Simulation summary

alpha-Al2O3 (R-3c), C on Al's site next to Ca on Al's site, charge -3, spin 1/2, about C1 symmetry, nucleus: O with 3 Al at 1.75 to 1.83 Å, 2.4 Å from the atom with the most spin
functional: r2SCAN on HSE06 geometries
remark: in a test radical the isotropic part was over 25% off the all-electron value
a$_{iso}$(¹⁷O): -56.2 MHz
electron–nuclear dipolar coupling constant T for ¹⁷O (A∥ = A$_{iso}$ + 2T): -10.7 MHz

monoclinic zirconia, substitutional Se impurity at the O site, charge -1, spin 1/2, on the O site with 3 Zr at a mean 2.09 Å, about C1 symmetry, nucleus: O with 4 Zr at 2.14 to 2.28 Å, 2.14 Å from the atom with the most spin
functional: DD-PBE0 on HSE06 geometries
a$_{iso}$(¹⁷O): 1.71 MHz
electron–nuclear dipolar coupling constant T for ¹⁷O (A∥ = A$_{iso}$ + 2T): -6.03 MHz
¹⁷O quadrupolar coupling constant C$_Q$: -0.42 MHz
Voronoi atomic spin population ρ: 0.067 electrons

polar orthorhombic hafnium oxide (Pca2$_1$, no. 29), vacancy-Mg pair ($\mathrm{V_{O}}$–$\mathrm{Mg_{Hf}}$), charge -1, spin 1/2, on the O site with 3 Hf at a mean 2.10 Å, about C1 symmetry, nucleus: O with 2 Hf at 2.00 to 2.08 Å and 1 Mg at 2.12 Å, 3.18 Å from the atom with the most spin
functional: r2SCAN on HSE06 geometries
remark: the electron may be partly the host's own; in a test radical the isotropic part was over 25% off the all-electron value
a$_{iso}$(¹⁷O): -24.6 MHz
electron–nuclear dipolar coupling constant T for ¹⁷O (A∥ = A$_{iso}$ + 2T): -3.47 MHz